Calculated properties

Crystal & Space group & System & Functional & Remark & Result \\
\hline
trigonal HfPt₂S₂Se₄ & P3m1 & neutral selenium vacancy (VSe) (site 3 of 4), 36-atom supercell & optB88-vdW & - & calculated electronic gap between occupied and empty levels 0.000 eV \\
tetragonal Nb₂Ga₃Al₃ & P-4m2 & neutral gallium vacancy (VGa) (site 3 of 3), 32-atom supercell & DFT-HSE06 & - & calculated electronic gap between occupied and empty levels 0.000 eV \\
rhombohedral GaAl₇As₄Sb₄ & R3 & - & DFT-PBEsol & - & calculated electronic gap between occupied and empty levels 0.067 eV \\
monoclinic Ge₃SiC₄ & Cm & tin substitutional on carbon (SnC) (site 3 of 3), 1 in every 16 substituted & DFT-HSE06 & doubtful: the k-mesh, or the interpolation on it, may be too coarse & calculated electronic gap between occupied and empty levels 0.068 eV \\
tetragonal VTaO₄ & I4₁md & neutral tantalum vacancy (Vac_Ta), 36-atom supercell & DFT-HSE06 & - & calculated electronic gap between occupied and empty levels 1.967 eV; total spin magnetic moment of the cell 7 μ_B; largest atomic spin magnetic moment 1.636 μ_B \\
tetragonal In₃P₂As & P-4m2 & gallium substitutional on indium (GaIn) (site 2 of 3), 1 in every 24 substituted & DFT (LDA) & - & calculated electronic gap between occupied and empty levels 0.000 eV \\
monoclinic In₄Ga₄As₃Sb₅ & Cm & selenium substitutional on antimony (SeSb) (site 1 of 4), with 10% selenium & DFT-HSE06 & - & calculated electronic gap between occupied and empty levels 0.000 eV \\
trigonal Pb₂Sn₄S₃Se₃ & P3m1 & neutral sulfur vacancy (VS) (site 2 of 3), 36-atom supercell & HSEsol & - & calculated electronic gap between occupied and empty levels 0.000 eV \\
monoclinic Ga₇As₅Sb₂ & Cm & neutral antimony vacancy (VSb) (site 2 of 2), 42-atom supercell & r²SCAN+rVV10 & - & calculated electronic gap between occupied and empty levels 0.000 eV \\
trigonal In₃Ga₅Sb₈ & P3m1 & cadmium substitutional on gallium (CdGa) (site 1 of 5), 1 in every 15 substituted & DFT-HSE06 & - & calculated electronic gap between occupied and empty levels 0.000 eV \\
MgHg3Se2Te2 & Cmm2 & - & SCAN+rVV10 & - & calculated electronic gap between occupied and empty levels 0.030 eV \\
monoclinic FeC₆N₆H₈O₂ & C2/m & - & DFT-HSE06 & - & calculated electronic gap between occupied and empty levels 3.252 eV; largest atomic spin magnetic moment 3.638 μ_B \\
CaTiF5 & C2/c & - & HISS & - & calculated electronic gap between occupied and empty levels 4.887 eV; largest atomic spin magnetic moment 0.769 μ_B \\
rhombohedral Ga₇P₄As₂Sb & R3m & - & WC & - & calculated electronic gap between occupied and empty levels 0.000 eV \\
monoclinic GeS₂ & Pc & iridium substitutional on germanium (IrGe) (site 5 of 6), 1 in every 12 substituted & DD-r²SCANH & - & calculated electronic gap between occupied and empty levels 1.905 eV; total spin magnetic moment of the cell 1 μ_B; largest atomic spin magnetic moment 0.421 μ_B \\
K3NaMo2O8 & P-3m1 & neutral O vacancy (2-fold site), 42-atom cell & DFT-PBEsol & - & calculated electronic gap between occupied and empty levels 1.720 eV \\
monoclinic Al₈P₃As₂Sb₃ & Cm & nitrogen substitutional on arsenic (NAs) (site 1 of 2), 1 in every 4 substituted & BLYP & - & calculated electronic gap between occupied and empty levels 0.000 eV \\
orthorhombic ZnGeO₃ & Pnma & selenium substitutional on zinc (SeZn), 1 in every 8 substituted & evGW@r²SCAN & - & calculated electronic gap between occupied and empty levels 2.589 eV \\
tetragonal FeGa₃ & P4₂/mnm & manganese substitutional on gallium (MnGa) (3-fold site), 1 in every 24 substituted & BEEF-vdW & - & calculated electronic gap between occupied and empty levels 0.116 eV \\
InGaO₃ II & - & nickel substitutional on gallium (NiGa), 1 in every 8 substituted & M11 & - & calculated electronic gap between occupied and empty levels 0.000 eV; total spin magnetic moment of the cell 1 μ_B; largest atomic spin magnetic moment 0.668 μ_B \\
stannite Cu₂ZnGeSe₄ & I-42m & - & DFT-HSE06 & - & calculated electronic gap between occupied and empty levels 0.830 eV \\
monoclinic KBr₂Cl & Cm & selenium substitutional on bromine (SeBr) (3-fold site), 1 in every 16 substituted & DD-r²SCANH & - & calculated electronic gap between occupied and empty levels 3.162 eV; total spin magnetic moment of the cell 1 μ_B; largest atomic spin magnetic moment 0.499 μ_B \\
orthorhombic ZnAlNO & Pca2₁ & carbon substitutional on nitrogen (CN), 1 in every 8 substituted & DFT-r2SCAN & - & calculated electronic gap between occupied and empty levels 0.903 eV \\
tetragonal Ag₂CuPSe₄ & I-4 & arsenic substitutional on phosphorus (AsP), 1 in every 5 substituted & DFT-PBEsol & - & calculated electronic gap between occupied and empty levels 0.000 eV \\
chalcopyrite ZnSnAs₂ & - & tungsten substitutional on zinc (WZn), with 25% tungsten & DFT (LDA) & - & calculated electronic gap between occupied and empty levels 0.000 eV \\
monoclinic Sn₂Ge₆Se₇Te & Pm & neutral germanium vacancy (VGe) (site 5 of 6), 32-atom supercell & DFT-HSE06 & doubtful: the cells may differ in a second way, such as a distortion that only some of them made, so their differences needn't come from the stated change & calculated electronic gap between occupied and empty levels 0.000 eV \\
monoclinic HfSn₃O₈ & P2 & neutral copper in an interstitial position (Cuᵢ), 24-atom supercell & DFT-HSE06 & - & calculated electronic gap between occupied and empty levels 0.000 eV \\
orthorhombic HgZn₃O₄ & Pmn2₁ & fluorine substitutional on oxygen (FO) (site 2 of 3), 1 in every 16 substituted & DFT-HSE06 & - & calculated electronic gap between occupied and empty levels 0.000 eV \\
triclinic HfSnSSe₃ & P1 & bromine substitutional on selenium (BrSe) (site 2 of 3), 1 in every 18 substituted & rVV10 & - & calculated electronic gap between occupied and empty levels 0.000 eV \\
MnBiNbO5 & P1 & Cd substituting for Bi, 1 in 4 & DFT-PBEsol & - & calculated electronic gap between occupied and empty levels 0.366 eV \\
rhombohedral Al₂PSb & R3m & neutral aluminum-on-antimony antisite (AlSb) (site 1 of 2), 72-atom supercell & AM05 & doubtful: the moment doesn't fit the electron count, so bands are partly filled on this k-mesh & calculated electronic gap between occupied and empty levels 0.000 eV \\
cubic PdSe₂ & - & indium substitutional on palladium (InPd), 1 in every 8 substituted & SOGGA & - & calculated electronic gap between occupied and empty levels 0.000 eV \\